First-principles data

* cubic calcium sulfide (No. 225), constrained to the CaSe lattice: DFT-PBEsol hole effective mass mh* harmonically averaged over directions 0.527 m_0
* CoNi3Si4 (Pm), on the lattice of CoNi3Ge4: DFT-PBEsol calculated band-gap energy 0.00 eV
* monoclinic Fe5Ni (No. 12): PET-OMat-S (machine-learned potential) (remark: without LO-TO splitting) highest phonon wavenumber at q = 0 (without LO–TO splitting) 298 1/cm
* Mo3AlC2 (P63/mmc), +1.2% biaxial strain in the (0001) plane: PET-OMAD-S (machine-learned potential) cell volume per atom 12.2 A^3/atom